RPBE//r2SCAN+rVV10 run on α-cristobalite SiO2(101) slab with 4.9 single Si–OH groups per square nanometer of surface, reaction O-H* + TiI4 → O-TiI3* + HI (first ligand exchange), in-plane supercell area of 1.63 nm² (remark: r2SCAN+rVV10 missed its lab check on barriers) finished: reaction barrier with respect to the adsorbed initial state = 0.84 eV, E_TS relative to the separated reactants = 1.29 eV, backward activation energy from the adsorbed product complex = 0.98 eV, effective barrier with desorption included (largest climb from any state to a later one along the reaction path) = 1.29 eV